* a-SiO₂ with an OH site density of 4.1 sites/nm², reaction PhSH → SPh* + H* (by S-H scission, opening one of the surface's Si-O bonds; PhSH = benzenethiol), simulation cell cross-section 1.45 nm²: r²SCAN+rVV10 (remark: one patch of a glass that a learned potential made; the slab has a lower form) Bader charge of the reacting O atom at the transition state -1.56 e, Bader charge of the reacting Si atom at the transition state 3.24 e, Bader charge of the reacting S atom at the transition state -0.42 e, Bader charge of the reacting H atom at the transition state 0.43 e
* amorphous Al2O3 with 7.2 OH per nm², reaction [C4H7O2]* + Mo(CO)6 → [C4H7O2]Mo(CO)5* + CO at a full inhibitor layer of butanoic acid (bound by nPrCOOH + OH* → C4H7O2* + H2O; 4.5 per nm²), less one molecule per cell,, 1.11 nm² cell: r²SCAN+rVV10 (remark: an unconfirmed saddle; one patch of a glass that a learned potential made; the reference layer relaxed to a lower form; the slab has a lower form) Bader charge of the reacting O atom at the transition state -1.24 e, Bader charge of the reacting Mo atom at the transition state 1.48 e, Bader charge of the reacting C atom at the transition state 1.16 e
* Cu2O(100) with 5.6 bridging OH per nm² (a model of copper's native oxide), reaction O-H* + MoCl5 → O-MoCl4* + HCl at a full inhibitor layer of aniline (bound by aniline + OH* → C6H6N* + H2O; 4.2 per nm²), 1.43 nm² cell: r²SCAN+rVV10 Bader charge of the reacting O atom at the transition state -1.03 e, Bader charge of the reacting H atom at the transition state 0.44 e, Bader charge of the reacting Mo atom at the transition state 2.05 e, Bader charge of the reacting Cl atom at the transition state -0.43 e
* a-TiO₂ with an OH site density of 4.1 sites/nm², reaction O-H* + Ru(EtCp)2 → O-Ru(EtCp)* + EtCpH (Ru(EtCp)2 = bis(ethylcyclopentadienyl)ruthenium) at a full inhibitor layer of (dimethylamino)trimethylsilane (bound by SiMe3(NMe2) + H* → SiC3H9* + C2H7N; 3.4 per nm²), less one molecule per cell,, simulation cell cross-section 1.46 nm²: r²SCAN+rVV10 (remark: one patch of a glass that a learned potential made) Bader charge of the reacting O atom at the transition state -1.12 e, Bader charge of the reacting H atom at the transition state 0.43 e, Bader charge of the reacting Ru atom at the transition state 0.79 e, Bader charge of the reacting C atom at the transition state -0.18 e
* bare monoclinic HfO2(-111), etch step *Hf + *OH + HBr(g) → *Hf-Br + H2O(g) (HBr turning OH into H2O; once the site has reacted with 1 HBr), 1.31 nm² cell: r²SCAN+rVV10 Bader charge of the reacting O atom at the transition state -1.29 e, Bader charge of the reacting Br atom at the transition state -0.31 e, Bader charge of the reacting H atom at the transition state 0.31 e
* non-crystalline RuO₂ skin on Ru(0001) carrying 3.8 OH groups per nm² (native oxide of ruthenium, modelled), reaction OH* + BuSH → SBu* + H2O (BuSH = butanethiol), simulation cell cross-section 1.57 nm²: r²SCAN+rVV10 (remark: one patch of a glass that a learned potential made) Bader charge of the reacting O atom at the transition state -1.08 e, Bader charge of the reacting S atom at the transition state -0.12 e, Bader charge of the reacting H atom at the transition state 0.31 e
* a-Ta₂O₅ with an OH site density of 4.7 sites/nm², reaction O-H* + Ru(tmm)(CO)3 → O-Ru(CO)3(tmm·H)* (Ru(tmm)(CO)3 = tricarbonyl(trimethylenemethane)ruthenium) at a full inhibitor layer of acetylacetone (enol) (bound by Hacac + OH* → C5H7O2* + H2O; 3.1 per nm²), less one molecule per cell,, simulation cell cross-section 1.27 nm²: r²SCAN+rVV10 (remark: one patch of a glass that a learned potential made; the slab has a lower form) Bader charge of the reacting O atom at the transition state -1.23 e, Bader charge of the reacting H atom at the transition state 0.29 e, Bader charge of the reacting Ru atom at the transition state 0.96 e, Bader charge of the reacting C atom at the transition state -0.22 e
* a-WO₃ with 4.1 OH/nm² (W native oxide model), reaction O-[C3H9Si]* + MoCl5 → O-MoCl4* + [C3H9Si]Cl at a full inhibitor layer of (dimethylamino)trimethylsilane (bound by SiMe3(NMe2) + H* → SiC3H9* + C2H7N; 2.7 per nm²), simulation cell cross-section 1.46 nm²: r²SCAN+rVV10 (remark: a surface atom is drawn up, over an unknown barrier; an unconfirmed saddle; one patch of a glass that a learned potential made) Bader charge of the reacting O atom at the transition state -1.22 e, Bader charge of the reacting Si atom at the transition state 2.88 e, Bader charge of the reacting Mo atom at the transition state 2.21 e, Bader charge of the reacting Cl atom at the transition state -0.54 e
* Ru(0001) (clean surface), reaction Hf(NO3)4 → HfN4O12* (with its ring open) at a full inhibitor layer of butanethiol (bound by BuSH → C4H9S* + ½ H2; 5.7 per nm²), simulation cell cross-section 1.57 nm²: r²SCAN+rVV10 (remark: an unconfirmed saddle; the inhibitors move aside, over an unknown barrier) Bader charge of the reacting O atom at the transition state -0.87 e, Bader charge of the reacting N atom at the transition state 0.40 e
* Cu(111) (clean surface), reaction [CH3O3S]* + Ru(tmm)(CO)3 → [CH3O3S]Ru(tmm)(CO)2* + CO (Ru(tmm)(CO)3 = tricarbonyl(trimethylenemethane)ruthenium) at a full inhibitor layer of methanesulfonic acid (bound by MeSO3H → CH3SO3* + ½ H2; 5.4 per nm²), simulation cell cross-section 1.48 nm²: r²SCAN+rVV10 (remark: an unconfirmed saddle; the reference layer relaxed to a lower form) Bader charge of the reacting O atom at the transition state -1.39 e, Bader charge of the reacting Ru atom at the transition state 0.87 e, Bader charge of the reacting C atom at the transition state 1.15 e
* bare TiN(100), reaction [CHO2]* + Ru(tmm)(CO)3 → [CHO2]Ru(tmm)(CO)2* + CO (Ru(tmm)(CO)3 = tricarbonyl(trimethylenemethane)ruthenium) at a full inhibitor layer of HCOOH (bound by HCOOH → CHO2* + ½ H2; 5.6 per nm²), less one molecule per cell,, 1.78 nm² cell: r²SCAN+rVV10 Bader charge of the reacting O atom at the transition state -1.25 e, Bader charge of the reacting Ru atom at the transition state 0.79 e, Bader charge of the reacting C atom at the transition state 0.93 e